Calculations on monoclinic CaGeBr4 (C2/m, no. 12) (using the CaGeCl4 cell parameters) with RS-DDH yield a computed energy band gap of 3.6 eV.
Calculations on trigonal Sc2MnNi2Sn (P-3m1, no. 164) (using the Sc2MnRu2Sn cell parameters) with AM05 yield a computed energy band gap of 0.0 eV.
With GW (G0W0 from r2SCAN), we obtain for triclinic ZnInAlSe3Te (P1, no. 1) a computed energy band gap of 2.5 eV.
With LAK, we obtain for ScHf5 (P-62m) a computed energy band gap of 0.0 eV.
Calculations on orthorhombic In3RhGa2 (Immm, no. 71) (using the Mg3RhGa2 cell parameters) with HSE06 (remark: doubtful: it relaxed to a cell whose proportions differ from the given one's by over 8%) yield a computed energy band gap of 0.0 eV.
Calculations on CdSnTeO6 (P312) with DD-r2SCANH yield a computed energy band gap of 4.4 eV.
Calculations on hexagonal molybdenum dinitride (MoN2) (P-6m2, no. 187) (5 GPa) with PBEsol+DMFT yield a computed energy band gap of 1.1 eV.
With r2SCAN, we obtain for trigonal MgCd2Te3 (P-3m1, no. 164) a computed energy band gap of 0.0 eV.